Computed values

At the r2SCAN level, monoclinic TbMoO4F (space group P21/c, monoclinic) shows a rms displacement along one axis at 0 K (Tb) of 0.032 Å, a rms displacement along one axis at 0 K (Mo) of 0.034 Å, a rms displacement along one axis at 0 K (O) of 0.061 Å and a rms displacement along one axis at 0 K (F) of 0.063 Å.

According to r2SCAN, AlAuAg$_2$F$_6$ (space group C2/m) has a rms displacement along one axis at 0 K (Ag) of 0.046 Å, a rms displacement along one axis at 0 K (Au) of 0.037 Å, a rms displacement along one axis at 0 K (Al) of 0.047 Å and a rms displacement along one axis at 0 K (F) of 0.067 Å.